Relaxed structures from a DFT study of S on C's site at the C core of the basal 90° Shockley partial in SiC (P63mc)

They can include metastable forms and reference structures, such as a clean host or a free molecule. Learned potentials proposed many of the starting structures, and made any amorphous part.

The defect in the dipole's cell (C447SSi448, charge +2), relaxed in r2SCAN:
896
Lattice="19.5304 -20.1947 -1.4829 17.7455 20.1947 1.5496 0 0 12.3107" pbc="T T T"
Si 5.308 -2.269 -0.087
C 19.1 -17.969 -0.035
Si 20.89 -17.34 -0.034
C 15.688 -15.424 -0.015
C 20.981 -15.449 -0.011
Si 17.459 -14.8 -0.009
Si 22.768 -14.818 -0.003
C 17.499 -12.907 0.013
C 22.813 -12.917 0.022
Si 15.736 -12.277 0.014
Si 21.038 -12.282 0.02
Si 26.387 -12.306 0.045
C 10.429 -10.416 0.024
C 15.737 -10.397 0.033
C 21.052 -10.389 0.04
Si 13.965 -9.784 0.033
Si 19.272 -9.759 0.041
Si 24.618 -9.742 0.049
C 8.649 -7.952 0.007
Si 10.426 -7.371 0.041
C 31.812 -5.316 0.027
Si 6.919 -4.898 -0.007
Si 28.179 -4.573 0.036
C 6.989 -3.008 -0.046
C 33.735 -2.811 -0.008
C 28.169 -2.601 0.001
Si 31.965 -2.149 -0.024
C 26.399 -10.394 0.051
C 13.944 -7.903 0.052
C 19.252 -7.863 0.06
C 24.616 -7.828 0.065
C 29.972 -7.824 0.051
Si 15.701 -7.263 0.061
Si 21.024 -7.229 0.066
Si 26.399 -7.174 0.066
C 10.418 -5.516 0.067
C 15.649 -5.377 0.086
C 20.97 -5.338 0.088
C 26.384 -5.255 0.081
Si 12.15 -4.829 0.085
Si 17.399 -4.729 0.091
Si 22.74 -4.691 0.095
C 12.089 -2.937 0.128
C 17.284 -2.836 0.115
C 22.622 -2.798 0.126
Si 15.495 -2.221 0.126
Si 20.798 -2.186 0.12
Si 26.226 -2.074 0.132
C 20.579 -0.303 0.139
Si 18.777 0.323 0.129
Si 10.332 -2.42 0.165
C 15.269 -0.335 0.154
Si 13.459 0.281 0.205
Si 24.048 0.37 0.196
C 25.842 -0.219 0.301
C 9.891 -0.579 0.429
C 8.315 -0.572 1.098
C 29.621 -0.194 1.301
C 2.909 -0.318 1.419
Si 4.702 0.309 1.407
Si 31.409 0.386 1.423
C 4.921 2.192 1.439
Si 18.238 -17.33 1.506
C 23.651 -15.463 1.533
C 18.326 -15.44 1.526
Si 14.831 -14.777 1.527
Si 20.104 -14.807 1.532
C 14.857 -12.894 1.549
Si 7.767 -7.366 1.544
C 7.782 -5.504 1.531
C 4.428 -2.877 1.456
C 30.999 -2.758 1.529
Si 7.892 -2.406 1.464
Si 2.697 -2.217 1.457
Si 34.665 -2.185 1.524
Si 29.208 -2.05 1.499
C 34.878 -0.291 1.487
Si 36.675 0.335 1.5
C 31.585 2.275 1.497
Si 6.747 2.81 1.47
Si 33.357 2.882 1.51
Si 28.166 3.02 1.525
C 6.812 4.694 1.499
C 28.178 4.869 1.54
Si 29.948 5.449 1.538
C 12.206 9.778 1.55
Si 10.429 10.442 1.543
C 15.798 12.31 1.53
C 21.095 12.28 1.535
Si 17.581 12.93 1.528
Si 22.864 12.872 1.538
Si 12.241 12.976 1.528
C 17.642 14.825 1.506
C 22.898 14.755 1.515
Si 19.428 15.449 1.502
Si 14.096 15.486 1.502
C 19.553 17.35 1.47
Si 17.803 17.995 1.47
C 20.15 -12.911 1.555
C 25.486 -12.937 1.578
Si 13.092 -12.275 1.551
Si 18.381 -12.281 1.555
Si 23.708 -12.286 1.567
C 13.089 -10.407 1.568
C 18.389 -10.393 1.575
C 23.725 -10.385 1.583
Si 11.315 -9.813 1.567
Si 16.615 -9.766 1.576
Si 21.941 -9.75 1.583
Si 27.291 -9.741 1.594
C 11.305 -7.948 1.579
C 16.59 -7.876 1.596
C 21.929 -7.849 1.602
C 27.296 -7.817 1.601
Si 13.059 -7.305 1.593
Si 18.355 -7.243 1.603
Si 23.707 -7.206 1.607
Si 29.079 -7.167 1.589
C 13.023 -5.427 1.619
C 18.298 -5.355 1.625
C 23.666 -5.309 1.628
C 29.093 -5.235 1.576
Si 9.546 -4.931 1.606
Si 14.76 -4.756 1.629
Si 20.058 -4.713 1.631
Si 30.923 -4.658 1.563
Si 25.447 -4.643 1.631
C 10.507 2.081 1.644
C 15.941 2.202 1.648
C 21.25 2.23 1.646
C 26.43 2.39 1.638
Si 12.311 2.774 1.645
Si 17.707 2.839 1.639
Si 22.988 2.876 1.645
C 12.236 4.672 1.602
C 17.615 4.727 1.611
C 22.921 4.761 1.611
Si 8.626 5.297 1.562
Si 14.024 5.335 1.602
Si 19.381 5.365 1.607
Si 24.664 5.43 1.596
C 8.635 7.221 1.554
C 13.991 7.24 1.578
C 19.339 7.258 1.583
C 24.642 7.301 1.578
C 29.954 7.32 1.559
Si 12.205 7.868 1.569
Si 17.559 7.88 1.578
Si 22.868 7.891 1.58
Si 28.18 7.917 1.563
C 17.549 9.771 1.557
C 22.855 9.766 1.563
Si 15.775 10.408 1.551
Si 21.085 10.391 1.557
Si 26.398 10.373 1.566
C 9.558 -3.092 1.666
C 14.656 -2.861 1.659
C 19.938 -2.82 1.656
C 25.352 -2.745 1.669
Si 12.879 -2.265 1.68
Si 18.134 -2.202 1.656
Si 23.489 -2.155 1.669
C 17.926 -0.316 1.67
C 23.22 -0.278 1.721
Si 16.12 0.31 1.683
Si 21.422 0.339 1.682
C 12.577 -0.38 1.756
Si 10.712 0.185 1.883
Si 26.623 0.545 1.883
Si 7.466 0.221 2.784
Si 28.832 0.548 2.805
C 5.607 -0.358 2.884
C 19.098 -17.969 3.043
Si 20.888 -17.339 3.044
C 7.005 -2.981 3
Si 5.323 -2.259 2.983
C 32.236 -0.262 2.976
Si 2.051 0.326 2.968
Si 34.031 0.35 3.021
C 7.676 2.112 2.972
C 2.231 2.216 2.985
C 34.203 2.24 3.047
C 29.008 2.395 3.042
Si 4.035 2.841 2.986
Si 30.766 2.943 3.044
Si 5.92 5.351 3.039
C 14.974 14.841 3.045
C 20.284 14.806 3.047
Si 22.058 15.413 3.048
Si 16.773 15.465 3.041
C 16.894 17.363 3.014
C 15.688 -15.424 3.062
C 20.979 -15.448 3.067
Si 17.459 -14.8 3.069
Si 22.766 -14.816 3.075
C 17.499 -12.907 3.09
C 22.812 -12.916 3.1
Si 15.736 -12.277 3.091
Si 21.038 -12.281 3.098
Si 26.388 -12.303 3.123
C 10.429 -10.417 3.102
C 15.737 -10.397 3.11
C 21.052 -10.388 3.118
C 26.399 -10.392 3.129
Si 13.965 -9.783 3.111
Si 19.272 -9.758 3.118
Si 24.618 -9.742 3.127
C 8.65 -7.955 3.086
C 13.944 -7.902 3.129
C 19.252 -7.863 3.138
C 24.616 -7.828 3.142
C 29.972 -7.824 3.129
Si 10.424 -7.365 3.117
Si 15.701 -7.262 3.138
Si 21.024 -7.229 3.144
Si 26.399 -7.174 3.144
C 10.415 -5.511 3.14
C 31.812 -5.316 3.104
Si 6.93 -4.863 3.052
Si 28.179 -4.573 3.114
C 33.735 -2.811 3.069
C 28.169 -2.601 3.078
Si 31.965 -2.149 3.054
Si 9.546 2.702 3.138
C 9.526 4.627 3.116
C 14.936 4.71 3.147
C 25.545 4.832 3.136
C 30.812 4.816 3.071
Si 11.323 5.302 3.131
Si 16.713 5.355 3.144
Si 22.031 5.381 3.145
Si 27.3 5.464 3.09
C 11.309 7.221 3.109
C 16.67 7.252 3.12
C 21.995 7.268 3.122
C 27.295 7.326 3.1
Si 9.531 7.872 3.094
Si 14.885 7.875 3.114
Si 20.219 7.881 3.119
Si 25.52 7.909 3.113
C 9.536 9.79 3.082
C 14.881 9.773 3.093
C 20.206 9.767 3.099
C 25.511 9.773 3.107
Si 13.104 10.418 3.086
Si 18.436 10.402 3.092
Si 23.736 10.379 3.1
C 13.125 12.329 3.069
C 18.455 12.299 3.07
C 23.738 12.257 3.081
Si 14.917 12.945 3.065
Si 20.229 12.913 3.07
C 15.648 -5.376 3.162
C 20.97 -5.338 3.165
C 26.384 -5.255 3.158
Si 12.146 -4.826 3.162
Si 17.398 -4.729 3.168
Si 22.74 -4.691 3.173
C 12.087 -2.936 3.207
C 17.281 -2.835 3.192
C 22.623 -2.798 3.203
Si 10.329 -2.413 3.235
Si 15.49 -2.22 3.2
Si 20.798 -2.186 3.197
Si 26.226 -2.074 3.21
C 15.257 -0.334 3.226
C 20.58 -0.303 3.216
Si 18.778 0.324 3.206
C 13.246 2.17 3.194
C 18.607 2.215 3.182
C 23.867 2.261 3.191
Si 15.026 2.821 3.181
Si 20.36 2.852 3.179
Si 25.57 2.97 3.175
C 20.276 4.738 3.151
Si 13.436 0.279 3.269
Si 24.049 0.37 3.274
C 25.842 -0.219 3.379
C 9.897 -0.577 3.519
C 8.316 -0.565 4.172
C 29.621 -0.194 4.379
C 4.433 -2.876 4.53
Si 7.891 -2.4 4.522
Si 2.704 -2.215 4.531
C 2.923 -0.317 4.492
Si 4.739 0.301 4.45
Si 31.409 0.386 4.501
C 4.93 2.189 4.509
Si 6.764 2.785 4.518
Si 17.801 17.995 4.549
C 17.998 19.892 4.523
Si 18.238 -17.33 4.584
C 23.652 -15.464 4.608
C 18.326 -15.44 4.604
Si 14.831 -14.777 4.605
Si 20.104 -14.807 4.61
C 14.857 -12.894 4.627
C 20.15 -12.911 4.633
Si 13.092 -12.275 4.628
Si 18.381 -12.281 4.633
Si 23.708 -12.285 4.644
C 13.089 -10.407 4.645
Si 11.315 -9.812 4.643
Si 7.767 -7.359 4.617
C 7.78 -5.496 4.601
Si 30.923 -4.658 4.64
C 30.999 -2.758 4.606
Si 34.664 -2.185 4.603
Si 29.208 -2.05 4.577
C 34.876 -0.291 4.566
Si 36.672 0.335 4.579
C 31.585 2.275 4.575
Si 33.357 2.882 4.588
Si 28.166 3.02 4.602
C 6.815 4.684 4.571
C 28.178 4.869 4.618
Si 8.625 5.297 4.636
Si 29.948 5.449 4.616
C 8.635 7.222 4.631
C 29.954 7.319 4.636
Si 12.205 7.868 4.646
Si 28.18 7.917 4.64
C 12.206 9.779 4.627
C 17.549 9.771 4.635
C 22.855 9.766 4.641
Si 10.429 10.442 4.621
Si 15.775 10.408 4.628
Si 21.087 10.393 4.634
Si 26.399 10.373 4.645
C 15.798 12.31 4.608
C 21.098 12.283 4.612
Si 17.58 12.93 4.606
Si 22.868 12.879 4.615
Si 12.241 12.976 4.605
C 17.641 14.824 4.584
C 22.906 14.762 4.592
Si 19.426 15.449 4.581
Si 14.096 15.486 4.58
C 19.55 17.349 4.551
C 25.486 -12.936 4.653
C 18.389 -10.393 4.653
C 23.725 -10.385 4.661
Si 16.615 -9.766 4.653
Si 21.941 -9.75 4.661
Si 27.291 -9.741 4.672
C 11.305 -7.947 4.654
C 16.591 -7.876 4.673
C 21.929 -7.848 4.68
C 27.296 -7.816 4.679
Si 13.059 -7.304 4.669
Si 18.355 -7.243 4.68
Si 23.707 -7.206 4.685
Si 29.079 -7.167 4.667
C 13.023 -5.426 4.696
C 18.298 -5.355 4.702
C 23.666 -5.309 4.705
C 29.093 -5.235 4.654
Si 9.545 -4.925 4.679
Si 14.76 -4.756 4.705
Si 20.058 -4.713 4.708
Si 25.447 -4.643 4.709
C 9.558 -3.09 4.742
C 14.656 -2.861 4.737
C 19.937 -2.82 4.732
C 25.352 -2.745 4.746
Si 18.133 -2.202 4.731
Si 23.489 -2.155 4.747
C 17.925 -0.316 4.745
C 10.511 2.086 4.719
C 15.941 2.202 4.724
C 21.25 2.23 4.724
C 26.43 2.39 4.716
Si 12.312 2.775 4.72
Si 17.707 2.839 4.716
Si 22.988 2.877 4.723
C 12.237 4.673 4.679
C 17.615 4.727 4.688
C 22.921 4.761 4.688
Si 14.025 5.335 4.679
Si 19.381 5.365 4.685
Si 24.664 5.429 4.674
C 13.991 7.24 4.656
C 19.339 7.258 4.661
C 24.642 7.301 4.655
Si 17.559 7.88 4.656
Si 22.868 7.891 4.657
Si 12.879 -2.264 4.754
C 12.581 -0.379 4.835
C 23.22 -0.278 4.799
Si 16.118 0.31 4.754
Si 21.422 0.339 4.759
Si 10.718 0.191 4.949
Si 26.623 0.545 4.961
Si 7.484 0.214 5.79
Si 28.832 0.548 5.883
C 5.617 -0.358 5.953
Si 2.057 0.326 6.035
C 7.68 2.109 6.042
C 19.1 -17.969 6.12
Si 20.891 -17.339 6.12
C 15.688 -15.424 6.14
C 20.981 -15.448 6.144
Si 17.459 -14.8 6.146
Si 6.931 -4.862 6.12
C 7.009 -2.98 6.075
C 33.735 -2.811 6.148
Si 5.326 -2.257 6.052
Si 31.965 -2.149 6.132
C 32.236 -0.262 6.054
Si 34.031 0.35 6.099
C 2.234 2.216 6.06
C 34.203 2.24 6.125
C 29.008 2.395 6.119
Si 4.039 2.839 6.051
Si 30.766 2.943 6.121
C 30.812 4.816 6.149
Si 5.92 5.352 6.106
C 13.125 12.329 6.147
C 18.456 12.299 6.148
Si 14.917 12.945 6.143
Si 20.23 12.914 6.147
C 14.974 14.841 6.123
C 20.286 14.807 6.124
Si 22.062 15.416 6.121
Si 16.773 15.464 6.119
C 16.893 17.363 6.093
Si 22.768 -14.818 6.151
C 17.499 -12.907 6.168
C 22.813 -12.917 6.178
Si 15.736 -12.277 6.169
Si 21.038 -12.281 6.176
Si 26.387 -12.305 6.2
C 10.429 -10.417 6.179
C 15.737 -10.397 6.188
C 21.052 -10.389 6.195
C 26.399 -10.393 6.207
Si 13.966 -9.783 6.187
Si 19.272 -9.758 6.196
Si 24.618 -9.742 6.205
C 8.65 -7.954 6.16
C 13.945 -7.903 6.205
C 19.252 -7.863 6.216
C 24.616 -7.828 6.22
C 29.972 -7.824 6.207
Si 10.424 -7.366 6.191
Si 15.701 -7.262 6.214
Si 21.024 -7.229 6.222
Si 26.399 -7.174 6.222
C 10.416 -5.511 6.215
C 15.649 -5.377 6.238
C 20.97 -5.338 6.243
C 26.384 -5.255 6.236
C 31.812 -5.316 6.182
Si 12.147 -4.827 6.237
Si 17.399 -4.729 6.245
Si 28.179 -4.573 6.191
C 28.169 -2.601 6.156
Si 9.549 2.703 6.206
C 9.527 4.628 6.193
C 14.937 4.711 6.225
C 20.276 4.738 6.228
C 25.545 4.832 6.214
Si 11.324 5.303 6.207
Si 16.714 5.355 6.221
Si 22.031 5.381 6.223
Si 27.3 5.464 6.168
C 11.31 7.222 6.187
C 16.671 7.253 6.198
C 21.995 7.268 6.2
C 27.295 7.326 6.177
Si 9.532 7.872 6.17
Si 14.886 7.875 6.191
Si 20.219 7.882 6.197
Si 25.519 7.908 6.19
C 9.536 9.79 6.16
C 14.881 9.773 6.17
C 20.206 9.767 6.176
C 25.511 9.772 6.184
Si 13.104 10.419 6.164
Si 18.436 10.402 6.17
Si 23.737 10.381 6.177
C 23.739 12.258 6.158
Si 22.74 -4.691 6.251
C 12.089 -2.936 6.284
C 17.283 -2.836 6.268
C 22.622 -2.798 6.281
Si 10.331 -2.412 6.301
Si 15.495 -2.221 6.275
Si 20.798 -2.186 6.274
Si 26.226 -2.074 6.288
C 15.266 -0.335 6.301
C 20.578 -0.303 6.294
Si 13.454 0.282 6.335
Si 18.776 0.323 6.282
C 13.251 2.171 6.271
C 18.606 2.215 6.259
C 23.867 2.261 6.268
Si 15.029 2.822 6.257
Si 20.36 2.852 6.257
Si 25.57 2.97 6.253
Si 24.048 0.37 6.351
C 25.842 -0.219 6.457
C 9.901 -0.569 6.595
C 8.317 -0.557 7.223
C 29.62 -0.195 7.457
Si 4.725 0.302 7.503
C 4.435 -2.875 7.605
Si 7.895 -2.402 7.588
Si 2.703 -2.216 7.606
C 2.921 -0.317 7.566
C 34.878 -0.291 7.643
Si 31.409 0.386 7.579
C 4.93 2.19 7.582
Si 6.756 2.813 7.568
C 6.815 4.696 7.643
C 19.552 17.349 7.626
Si 17.803 17.995 7.626
C 18.001 19.892 7.599
Si 18.239 -17.33 7.661
C 23.654 -15.467 7.686
C 18.327 -15.44 7.682
Si 14.831 -14.777 7.683
Si 20.105 -14.808 7.687
C 14.857 -12.894 7.704
C 20.15 -12.911 7.71
C 25.487 -12.94 7.732
Si 13.092 -12.275 7.706
Si 18.381 -12.281 7.711
Si 23.709 -12.287 7.722
C 13.089 -10.407 7.723
C 18.389 -10.393 7.73
C 23.725 -10.386 7.739
Si 11.316 -9.813 7.72
Si 16.615 -9.766 7.731
Si 21.941 -9.751 7.739
Si 27.291 -9.742 7.749
C 11.305 -7.948 7.73
Si 7.767 -7.364 7.691
Si 13.061 -7.307 7.745
Si 29.079 -7.168 7.745
C 7.782 -5.5 7.672
C 29.092 -5.235 7.732
Si 30.923 -4.658 7.718
C 30.998 -2.758 7.684
Si 34.665 -2.185 7.68
Si 29.207 -2.05 7.655
Si 36.675 0.335 7.655
C 31.585 2.275 7.653
Si 33.357 2.882 7.666
Si 28.166 3.02 7.68
C 28.178 4.869 7.696
Si 8.627 5.299 7.711
Si 29.948 5.449 7.693
C 8.636 7.222 7.709
C 13.992 7.241 7.733
C 19.339 7.258 7.739
C 24.642 7.301 7.733
C 29.954 7.319 7.714
Si 12.206 7.869 7.723
Si 17.559 7.88 7.734
Si 22.868 7.891 7.735
Si 28.18 7.917 7.717
C 12.206 9.779 7.705
C 17.549 9.771 7.712
C 22.855 9.766 7.718
Si 10.429 10.442 7.698
Si 15.775 10.408 7.706
Si 21.087 10.393 7.712
Si 26.398 10.373 7.721
C 15.798 12.31 7.685
C 21.098 12.283 7.69
Si 17.581 12.93 7.683
Si 22.868 12.88 7.691
Si 12.241 12.976 7.683
C 17.642 14.824 7.661
C 22.907 14.763 7.668
Si 19.427 15.449 7.656
Si 14.096 15.486 7.658
C 16.59 -7.876 7.751
C 21.929 -7.849 7.757
C 27.296 -7.817 7.757
Si 18.355 -7.243 7.757
Si 23.708 -7.206 7.762
C 13.027 -5.43 7.769
C 18.298 -5.355 7.78
C 23.666 -5.309 7.783
Si 9.547 -4.932 7.751
Si 14.764 -4.758 7.781
Si 20.058 -4.713 7.786
Si 25.446 -4.643 7.786
C 9.561 -3.09 7.815
C 14.664 -2.863 7.812
C 19.938 -2.82 7.81
C 25.352 -2.745 7.824
Si 12.892 -2.27 7.825
Si 18.134 -2.202 7.809
Si 23.489 -2.156 7.824
C 17.925 -0.317 7.823
Si 16.12 0.31 7.832
Si 21.422 0.339 7.837
C 10.521 2.085 7.794
C 15.941 2.202 7.803
C 21.249 2.23 7.801
C 26.43 2.39 7.794
Si 12.322 2.782 7.796
Si 17.707 2.839 7.794
Si 22.988 2.876 7.801
C 12.239 4.676 7.757
C 17.615 4.727 7.766
C 22.921 4.761 7.766
Si 14.027 5.337 7.757
Si 19.381 5.365 7.762
Si 24.664 5.43 7.752
C 12.61 -0.381 7.903
C 23.22 -0.278 7.876
Si 10.786 0.204 7.977
Si 26.623 0.545 8.038
Si 7.379 0.322 8.681
C 5.612 -0.354 9.021
Si 28.832 0.548 8.961
C 7.003 -2.995 9.14
Si 5.32 -2.262 9.127
C 32.236 -0.263 9.132
Si 2.059 0.326 9.114
C 7.671 2.135 9.105
C 2.236 2.215 9.137
Si 4.039 2.839 9.129
C 19.1 -17.969 9.197
Si 20.891 -17.34 9.198
C 15.688 -15.424 9.218
C 20.981 -15.449 9.222
Si 17.459 -14.8 9.224
Si 22.768 -14.818 9.229
C 17.499 -12.907 9.246
Si 15.736 -12.277 9.247
C 8.649 -7.951 9.239
Si 6.921 -4.89 9.185
C 33.735 -2.811 9.225
C 28.169 -2.601 9.234
Si 31.965 -2.149 9.209
Si 34.031 0.35 9.176
C 34.204 2.24 9.203
C 29.008 2.395 9.197
Si 30.766 2.943 9.199
C 30.812 4.817 9.227
Si 5.922 5.348 9.187
Si 27.3 5.464 9.246
Si 9.531 7.872 9.249
C 9.536 9.79 9.238
C 14.881 9.773 9.248
Si 13.104 10.419 9.242
Si 18.436 10.402 9.248
C 13.126 12.329 9.225
C 18.455 12.299 9.225
C 23.739 12.258 9.235
Si 14.918 12.945 9.221
Si 20.229 12.914 9.224
C 14.974 14.841 9.2
C 20.286 14.807 9.201
Si 22.061 15.415 9.194
Si 16.773 15.465 9.196
C 16.894 17.363 9.17
C 22.813 -12.918 9.255
Si 21.038 -12.282 9.254
Si 26.388 -12.306 9.278
C 10.429 -10.416 9.257
C 15.737 -10.397 9.266
C 21.052 -10.389 9.273
C 26.399 -10.394 9.284
Si 13.965 -9.783 9.266
Si 19.272 -9.759 9.274
Si 24.619 -9.743 9.282
C 13.944 -7.903 9.284
C 19.252 -7.863 9.293
C 24.616 -7.829 9.298
C 29.972 -7.824 9.284
Si 10.427 -7.372 9.268
Si 15.701 -7.263 9.293
Si 21.024 -7.229 9.299
Si 26.399 -7.174 9.299
C 10.422 -5.514 9.289
C 15.649 -5.377 9.317
C 20.97 -5.338 9.321
C 26.384 -5.255 9.314
C 31.812 -5.316 9.26
Si 12.161 -4.84 9.314
Si 17.4 -4.729 9.323
Si 22.74 -4.691 9.328
Si 28.179 -4.573 9.269
C 17.284 -2.836 9.347
C 18.607 2.215 9.337
C 23.867 2.261 9.346
Si 9.559 2.706 9.28
Si 15.03 2.823 9.337
Si 20.36 2.852 9.335
Si 25.57 2.97 9.33
C 9.528 4.626 9.27
C 14.937 4.711 9.303
C 20.276 4.738 9.306
C 25.545 4.832 9.291
Si 11.326 5.304 9.285
Si 16.714 5.355 9.299
Si 22.031 5.381 9.301
C 11.31 7.221 9.264
C 16.671 7.253 9.276
C 21.995 7.268 9.277
C 27.295 7.327 9.255
Si 14.886 7.875 9.269
Si 20.219 7.882 9.274
Si 25.52 7.909 9.268
C 20.206 9.767 9.254
C 25.511 9.773 9.262
Si 23.737 10.38 9.254
C 12.114 -2.951 9.361
C 22.622 -2.798 9.358
Si 10.366 -2.47 9.366
Si 15.496 -2.222 9.355
Si 20.798 -2.186 9.352
Si 26.226 -2.074 9.365
C 15.267 -0.335 9.382
C 20.578 -0.303 9.372
Si 13.458 0.283 9.421
Si 18.777 0.323 9.361
Si 24.048 0.37 9.429
C 13.249 2.171 9.35
C 25.842 -0.219 9.534
C 10.1 -0.595 9.627
S 8.393 -0.521 10.319
C 29.621 -0.194 10.535
C 2.93 -0.317 10.643
Si 4.734 0.311 10.597
Si 18.239 -17.33 10.739
C 4.438 -2.87 10.684
Si 7.857 -2.669 10.712
Si 2.702 -2.215 10.685
Si 29.207 -2.05 10.733
C 34.878 -0.291 10.72
Si 36.675 0.335 10.732
Si 31.409 0.386 10.657
C 4.928 2.188 10.663
C 31.585 2.275 10.73
Si 6.749 2.789 10.665
Si 33.357 2.882 10.744
C 6.816 4.681 10.724
C 17.642 14.825 10.739
C 22.901 14.759 10.745
Si 19.428 15.449 10.734
Si 14.096 15.486 10.736
C 19.553 17.35 10.704
Si 17.804 17.995 10.703
C 18.004 19.892 10.676
C 23.653 -15.467 10.764
C 18.327 -15.44 10.759
Si 14.831 -14.777 10.76
Si 20.105 -14.808 10.764
C 14.857 -12.894 10.782
C 20.151 -12.911 10.788
C 25.487 -12.941 10.809
Si 13.092 -12.275 10.784
Si 18.381 -12.281 10.788
Si 23.709 -12.287 10.8
C 13.089 -10.407 10.801
C 18.389 -10.393 10.808
C 23.725 -10.386 10.816
Si 11.315 -9.813 10.799
Si 16.615 -9.766 10.809
Si 21.941 -9.751 10.816
Si 27.291 -9.742 10.827
C 11.304 -7.947 10.81
C 16.59 -7.876 10.829
C 21.929 -7.849 10.835
C 27.296 -7.817 10.834
Si 7.766 -7.364 10.772
Si 13.061 -7.308 10.826
Si 18.355 -7.243 10.835
Si 23.708 -7.206 10.84
Si 29.079 -7.168 10.822
C 7.78 -5.488 10.758
C 29.093 -5.235 10.809
Si 9.565 -4.958 10.835
Si 30.923 -4.658 10.796
C 30.999 -2.758 10.762
Si 34.665 -2.185 10.757
Si 28.165 3.02 10.758
C 12.237 4.674 10.835
C 17.615 4.726 10.844
C 22.921 4.761 10.844
C 28.178 4.869 10.774
Si 8.626 5.294 10.791
Si 14.026 5.336 10.835
Si 19.381 5.365 10.84
Si 24.664 5.43 10.829
Si 29.948 5.449 10.771
C 8.635 7.219 10.786
C 13.991 7.24 10.811
C 19.339 7.258 10.816
C 24.642 7.301 10.811
C 29.954 7.32 10.792
Si 12.205 7.868 10.802
Si 17.559 7.88 10.811
Si 22.868 7.891 10.813
Si 28.18 7.918 10.795
C 12.206 9.778 10.783
C 17.549 9.771 10.79
C 22.855 9.767 10.796
Si 10.429 10.442 10.776
Si 15.775 10.408 10.784
Si 21.086 10.392 10.789
Si 26.398 10.374 10.799
C 15.798 12.31 10.763
C 21.096 12.282 10.768
Si 17.581 12.93 10.76
Si 22.865 12.874 10.768
Si 12.241 12.976 10.761
C 13.026 -5.43 10.854
C 18.298 -5.355 10.858
C 23.666 -5.309 10.861
Si 14.764 -4.759 10.862
Si 20.058 -4.713 10.864
Si 25.446 -4.643 10.864
C 9.582 -3.108 10.891
C 14.664 -2.863 10.894
C 19.938 -2.82 10.888
C 25.352 -2.745 10.902
Si 12.893 -2.271 10.915
Si 18.134 -2.202 10.888
Si 23.489 -2.156 10.902
C 17.925 -0.317 10.902
Si 16.12 0.31 10.914
Si 21.422 0.339 10.915
C 10.509 2.078 10.878
C 15.941 2.202 10.881
C 21.249 2.23 10.879
C 26.43 2.39 10.871
Si 12.32 2.781 10.876
Si 17.707 2.839 10.872
Si 22.988 2.876 10.878
C 12.621 -0.381 10.998
C 23.22 -0.278 10.954
Si 10.808 0.206 11.138
Si 26.623 0.545 11.116
Si 28.832 0.548 12.038
C 5.57 -0.356 12.137
C 32.236 -0.262 12.209
Si 2.058 0.326 12.193
Si 7.304 0.327 12.244
C 7.653 2.14 12.221
C 2.235 2.215 12.215
Si 4.037 2.839 12.214
C 16.894 17.363 12.247
Si 34.031 0.35 12.254
C 34.204 2.24 12.28
C 29.008 2.395 12.275
Si 30.766 2.943 12.277
C 9.524 4.623 12.349
C 30.812 4.817 12.305
Si 5.921 5.346 12.267
Si 27.3 5.465 12.323
C 11.309 7.219 12.342
C 27.295 7.327 12.333
Si 9.531 7.871 12.326
Si 14.886 7.875 12.347
Si 25.52 7.909 12.346
C 9.536 9.789 12.315
C 14.881 9.773 12.326
C 20.206 9.766 12.332
C 25.511 9.773 12.339
Si 13.104 10.418 12.319
Si 18.436 10.402 12.325
Si 23.737 10.38 12.332
C 13.126 12.329 12.302
C 18.455 12.3 12.303
C 23.738 12.259 12.313
Si 14.918 12.945 12.298
Si 20.229 12.914 12.302
C 14.974 14.841 12.278
C 20.287 14.808 12.279
Si 22.062 15.413 12.276
Si 16.773 15.465 12.274
C 13.248 2.17 12.429
C 18.607 2.215 12.415
C 23.867 2.261 12.424
Si 9.554 2.701 12.38
Si 15.029 2.822 12.415
Si 20.36 2.852 12.413
Si 25.57 2.97 12.408
C 14.936 4.711 12.38
C 20.276 4.738 12.384
C 25.545 4.832 12.369
Si 11.323 5.302 12.365
Si 16.713 5.355 12.377
Si 22.031 5.381 12.378
C 16.671 7.252 12.353
C 21.995 7.268 12.355
Si 20.219 7.881 12.352
C 18.003 19.892 13.753
